Calculated properties

DFT-HSE06 predicts that a neutral native Nb interstitial (Nb_i) in Nb3C2 (space group R-3c, #167) (40-atom cell, C-rich) (remark: doubtful: it includes the strain energy of another functional's geometry) has an E_f of 7.05 eV.
DFT-PBEsol predicts that a neutral Ag vacancy defect (Vac_Ag) (next to 9 Ag and 3 Cu) in Al2Cu3Ag2 (space group R3m, #160) (28-atom cell, from the pure elements) has an E_f of 0.92 eV.